First-principles data

PbMgGeO4 in #26 | GGA-PBEsol | B0 70 GPa
Ba2AlIn3Se4Te4 in Pm | PET-MAD-S 1.6 (machine-learned potential) | B0 24 GPa
Ag2P2O7 in C2/m | HSE06 | B0 67 GPa
GaPt2Mg in #123 | r²SCAN | B0 171 GPa
RhVTi2 in #123 | HSE06 | B0 188 GPa
CrV3 in #225 | r²SCAN | B0 214 GPa
AlCo4Si3 in #229 | GGA-PBEsol | B0 229 GPa
Sn2Mo6O in #164 | GGA-PBEsol | B0 230 GPa
PbSrBa in #216 | PET-OMAD-S (machine-learned potential) | B0 19 GPa
Ti2CrH2 in I4/mmm | GGA-PBEsol | B0 165 GPa
Fe3Sn2Pb in P-6m2 | GGA-PBEsol | B0 98 GPa
Pb2SrTe3 in #164 | rev-vdW-DF2 | B0 39 GPa
Cu4RuTi in #216 | GGA-PBEsol | B0 195 GPa
ordered SrTa0.5Nb0.5F7 in #6 | GGA-PBEsol | B0 54 GPa
NiIrMo2 in #123 | GGA-PBEsol | B0 300 GPa
WYN3 in #6 | GGA-PBEsol | B0 139 GPa
CdZn6Te7 in R3m | r²SCAN | B0 48 GPa
TiZr2TaN4 in #65 | MACE-MPA-0 (machine-learned potential) | B0 275 GPa
PdNiHfMg in #35 | GGA-PBEsol | B0 106 GPa
Zn3Hg3Se2S2Te2 in #8 | PET-OMat-S (machine-learned potential) | B0 46 GPa
LaMgNO in #123 | MACE-MPA-0 (machine-learned potential) | B0 100 GPa
Ca2AlSn3Ge4 in Cm | PET-MAD-S 1.6 (machine-learned potential) (remark: doubtful: it relaxed to a cell whose proportions differ from the given one's by over 8%) | B0 45 GPa
Hg5SSe3Te in Imm2 | Stillinger-Weber (force field) | B0 51 GPa
Ni3Ru3WMo2Nb3 in #2 | GGA-PBEsol | B0 261 GPa